Computed values

## BaAu2Ga2 (No. 139), substitutional Pd impurity at the Au site (Pd_Au), site fraction 1/10
DFT-HSE06 results
density of states within about 0.4 eV of the Fermi level: 0.454 states/eV per atom

## ZnN6 (P1)
HISS results
calculated widest gap near the Fermi level: 5.884 eV
calculated gap between filled and empty levels: 5.884 eV

## VSiSb (No. 129)
DFT-HSE06 results
density of states within about 0.2 eV of the Fermi level: 0.127 states/eV per atom

## (101) Nb2WSi2 surface (No. 127), 9.3 Å thick film
HISS+SOC results
work function: 3.98 eV

## (100) SnGeO4 surface (No. 47), 7.6 Å thick film
optB86b-vdW results
ionization potential: 6.61 eV

## Sr2IrCuO6 (No. 87), substitutional Cd impurity at the Cu site (Cd_Cu), site fraction 1/5
DFT-HSE06 results
remark: not the ground state
density of states within about 0.4 eV of the Fermi level: 0.001 states/eV per atom
net spin moment of the cell: 19 μB
largest spin moment on one atom: 1.441 μB

## ZnMoO4 (No. 13), substitutional Si impurity at the Zn site (Si_Zn), site fraction 1/4
BEEF-vdW results
remark: doubtful: the run may have ended in a false, metastable or unconverged electronic or spin state
net spin moment of the cell: 0.000 μB

## Sc6AlN7 (No. 148), neutral N self-interstitial (N_i), 28-atom host supercell, chemical potentials taken from the elemental phases
DFT-PBEsol results
formation energy: 2.79 eV

## Mn2Fe2Co (No. 139)
vdW-DF2 results
density of states within about 0.4 eV of the Fermi level: 1.324 states/eV per atom
spin polarisation near the Fermi level: 13.42 %
largest spin moment on one atom: 2.463 μB

## NaLiInGaS4 (No. 82)
SevenNet-0 (machine-learned potential) results
bulk modulus: 35 GPa

## orthorhombic Sb2S3, substitutional Ta impurity at the Sb site (Ta_Sb) (5-fold site), site fraction 1/16
DFT-r2SCAN results
remark: doubtful: the moment doesn't fit the electron count, so bands are partly filled on this k-mesh
calculated widest gap near the Fermi level: 0.905 eV
calculated gap between filled and empty levels: 0.000 eV
expt.: undoped Sb2S3 (Pnma): band gap = 1.62 eV

## Cd4Se3Te (No. 38), substitutional S impurity at the Te site (S_Te), site fraction 1/4
AM05 results
calculated widest gap near the Fermi level: 0.449 eV
calculated gap between filled and empty levels: 0.449 eV

## CdZnSe2 (Pmn21), (100) surface, 6.2 Å film
optPBE-vdW results
ionization potential: 6.05 eV

## wurtzstannite Cu2HgGeS4, substitutional Ga impurity at the Ge site (Ga_Ge), site fraction 1/4
DFT-HSE06 results
remark: doubtful: the k-mesh, or the interpolation on it, may be too coarse
calculated widest gap near the Fermi level: 1.266 eV
expt.: undoped Cu2HgGeS4 (high-temperature orthorhombic, Pmn21): band gap = 1.6 eV

## (010) In3SbS6 surface (No. 11), 3.8 Å thick film
DFT-r2SCAN results
mean distance to the nearest neighbour: 2.417 Å
distance between the film's outermost nuclei: 4.101 Å
shortest distance between two atoms: 2.346 Å

## CsRbOsO4 (No. 82), substitutional Ba impurity at the Rb site (Ba_Rb), site fraction 1/4
DFT-PBEsol results
calculated widest gap near the Fermi level: 1.366 eV
calculated gap between filled and empty levels: 0.064 eV

## Sc6InGa5 (No. 71), neutral Sc on the Ga site (Sc_Ga) (site 2 of 3), 24-atom host supercell, chemical potentials taken from the elemental phases
DFT-HSE06 results
remark: doubtful: it includes the strain energy of another functional's geometry
formation energy: 0.65 eV

## TiMoN (No. 129), substitutional Sb impurity at the Mo site (Sb_Mo), site fraction 1/8
BLYP results
density of states within about 0.4 eV of the Fermi level: 0.576 states/eV per atom

## (010) V3Al surface (No. 65), 4.2 Å thick film
WC results
remark: doubtful: it includes the strain energy of another functional's geometry
surface energy: 2.16 J/m²

## AgHg2InSe3S (No. 8)
DFT-r2SCAN results
density: 6.638 g/cm³
mean distance to the nearest neighbour: 2.565 Å
lattice constant a: 8.639 Å
lattice constant b: 8.620 Å
lattice constant c: 7.361 Å
β of the conventional cell: 125.4 °

## SrBiBS4 (C2/m)
PBEsol+D3(BJ) results
hole mass (harmonic mean over directions): 0.621 m_e

## (100) Cs4RhO4 surface (No. 87), 4.3 Å thick film
r2SCAN+D3(BJ) results
remark: not the ground state
electron affinity: 1.05 eV

## Zr2IBr5 (Amm2), neutral I vacancy, 32-atom cell, from the pure elements
PET-OMat-S+D3(BJ) (machine-learned potential) results
formation energy: 3.26 eV

## (11-20) BaIr2PdGa4 surface (No. 166), 6.4 Å thick film
DFT-PBEsol results
work function: 3.91 eV